Simulation summary

bond-breaking step that turns adsorbed RuCl(CO)₂ into adsorbed Ru(CO)₂ plus chlorine adatom on Al/Ru-terminated RuAl(110) by rev-vdW-DF2 -> Ru–Cl distance in the transition state, breaking bond 3.33 Å, magnitude of the TS imaginary frequency with the slab atoms held fixed 52 cm-1, net Bader charge on the adsorbate in the activated complex -2.25 e, ΔZPE‡ (forward) 0.00 eV